DFT results

Calculations on P-doped ZnO (P63mc, 1.39% of Zn sites substituted, 5.9×10²⁰ cm⁻³) (r2SCAN cell size and shape kept as before doping, periodically spaced neutral dopants, local point group 3m) with DFT (r2SCAN) (remark: not checked against measurements) yield an eigenstrain along the c axis of 0.340 %, an in-plane lattice strain (⊥ c) on relaxing the cell of 0.181 %, a linear lattice strain per unit dopant concentration of 3.97 Å^3 and a calculated lattice-strain component of ΔE_g upon doping of -0.012 eV. With DFT (r2SCAN), we obtain for Zn2SnO4 (P4122) with 6.25% of the Zn sites occupied by In (1.5×10²¹ cm⁻³) (neutral dopants in a periodic supercell, site with 6 O neighbours, lattice fixed at the undoped host's r2SCAN values, site symmetry 2) (remark: not checked against measurements; another form is close in energy, and other methods may prefer it) an eigenstrain along the c axis of 0.649 %, an in-plane lattice strain (⊥ c) on relaxing the cell of 0.586 %, a linear lattice strain per unit dopant concentration of 3.93 Å^3 and a calculated lattice-strain component of ΔE_g upon doping of -0.077 eV.